DFT results

crystal  space group  theory  inverse range of the screening [Å⁻¹]
wurtzite CdS  P63mc, #186  a fit to the RPA's screening (on r²SCAN's bands)  1.23
Cd3Se2S  Cc, #9  a fit to the RPA's screening (on r²SCAN's bands)  1.19
double perovskite UCaSr2O6  -  a fit to the RPA's screening (on r²SCAN's bands)  1.40
CaTi2SnO6  Pmc21  a fit to the RPA's screening (on r²SCAN's bands)  1.40
VGaO4  I-4, #82  a fit to the RPA's screening (on r²SCAN's bands)  1.17
CaAlO4B  Ccc2, #37  a fit to the RPA's screening (on r²SCAN's bands)  1.38
HfZrO4  P-4m2  a fit to the RPA's screening (on r²SCAN's bands)  1.50
IrPTe  Pbca, #61  a fit to the RPA's screening (on r²SCAN's bands)  1.38